Within r2SCAN+rVV10, Fr2KSbBr6 [Fm-3m] is found to have an electron effective mass mn* (density of states) of 1.4 m_0, a conduction band effective density of states Nc at room temperature of 4.2e+19 cm^-3, a ΔE to next CB of 0.51 eV, a hole eff. mass of 2.8 m_0, a DOS effective mass m*_DOS (holes) of 8.8 m_0 and an effective density of states in the valence band at room temperature of 6.5e+20 cm^-3.
Ag₂Cr₂VS₆ [C2/m] was studied in r2SCAN meta-GGA, where its electron effective mass mn* (density of states) equals 2.1 m_0, its conduction band effective density of states Nc at room temperature equals 7.5e+19 cm^-3, its separation between the lowest conduction band and the next one of the same spin equals 0.00 eV, its E_CBM(opposite spin) − E_CBM equals 0.54 eV, its hole eff. mass equals 2.4 m_0 and its DOS effective mass m*_DOS (holes) equals 3.3 m_0.
Within r2SCAN+rVV10, K₅USe₅ [C2/m] is found to have an electron effective mass mn* (density of states) of 8.7 m_0, a conduction band effective density of states Nc at room temperature of 6.4e+20 cm^-3, a separation between the lowest conduction band and the next one of the same spin of 0.07 eV, a hole eff. mass of 14 m_0, a DOS effective mass m*_DOS (holes) of 15 m_0 and an effective density of states in the valence band at room temperature of 1.5e+21 cm^-3.
Within r2SCAN meta-GGA, Bi₂MgO₅ [P2₁/c] is found to have an electron effective mass mn* (density of states) of 3.8 m_0, a conduction band effective density of states Nc at room temperature of 1.9e+20 cm^-3, a ΔE to next CB of 0.00 eV, a hole eff. mass of 5.8 m_0, a DOS effective mass m*_DOS (holes) of 8.1 m_0 and an effective density of states in the valence band at room temperature of 5.8e+20 cm^-3.
Within r2SCAN+rVV10, NaAgCaCl4 [Imma] is found to have an electron effective mass mn* (density of states) of 0.43 m_0, a conduction band effective density of states Nc at room temperature of 7.1e+18 cm^-3, a ΔE to next CB of 1.25 eV, a hole eff. mass of 3.3 m_0, a DOS effective mass m*_DOS (holes) of 3.4 m_0 and an effective density of states in the valence band at room temperature of 1.6e+20 cm^-3.
Within r2SCAN meta-GGA, K₄Mg₃F₁₀ [I4/mmm] is found to have an electron effective mass mn* (density of states) of 0.74 m_0, a conduction band effective density of states Nc at room temperature of 1.6e+19 cm^-3, a ΔE to next CB of 0.78 eV, a hole eff. mass of 8.7 m_0, a DOS effective mass m*_DOS (holes) of 10 m_0 and an effective density of states in the valence band at room temperature of 8.2e+20 cm^-3.
CuMnTaO₆ [P4₂nm] was studied in r2SCAN+U, where its electron effective mass mn* (density of states) equals 17 m_0, its conduction band effective density of states Nc at room temperature equals 1.7e+21 cm^-3, its separation between the lowest conduction band and the next one of the same spin equals 0.00 eV, its hole eff. mass equals 1.9 m_0, its DOS effective mass m*_DOS (holes) equals 1.8 m_0 and its effective density of states in the valence band at room temperature equals 6.2e+19 cm^-3.
Within r2SCAN+rVV10, C₂₀H₃₀MnN₁₆O₄S₂ [P-1] is found to have an electron effective mass mn* (density of states) of 17 m_0, a conduction band effective density of states Nc at room temperature of 1.7e+21 cm^-3, a separation between the lowest conduction band and the next one of the same spin of 0.02 eV, an E_CBM(opposite spin) − E_CBM of 0.00 eV, a DOS effective mass m*_DOS (holes) of 13 m_0 and an effective density of states in the valence band at room temperature of 1.1e+21 cm^-3.